Calculated properties

formula & space group & case & theory & remark & formation enthalpy [eV per atom] \\
\hline
Lu2AlGaB8 & Amm2 & - & r2SCAN meta-GGA & - & -0.43 \\
CaHfSi₂ & Amm2, #38 & - & MACE-MPA-0 (machine-learned potential) & - & -0.48 \\
TaNb2Sb & Ama2 & - & DFT (PBE) & - & -0.22 \\
Ti₅AlI₂ & I4/mmm, #139 & 2D form, 1L & PBE+D3(BJ) & - & -0.37 \\
VW₂NbS₈ & Pmm2, #25 & - & optB88-vdW & doubtful: it includes the strain energy of another functional's geometry & -1.03 \\
HfTaSi & Amm2, #38 & - & DFT (PBEsol) & doubtful: it includes the strain energy of another functional's geometry & -0.37 \\
ordered InAs₀.₆Sb₀.₄ & Cm, #8 & - & r2SCAN meta-GGA & doubtful: it includes the strain energy of another functional's geometry & -0.31 \\
PbHfO3 & Pbam & - & DFT (PBEsol) & - & -2.58 \\
Na₃PN₂O₆ & Imm2, #44 & - & r2SCAN meta-GGA & - & -1.26 \\
Al3GaC2O2 & Pm & - & r²SCAN+D3(BJ) & doubtful: it includes the strain energy of another functional's geometry & -1.14 \\
Zn4SeS3 & P-43m & - & DFT (PBEsol) & - & -0.78 \\
ordered W₀.₅Mo₀.₅O₂ & Cm, #8 & 2D form, 1L & PBE+D3(BJ) & - & -1.84 \\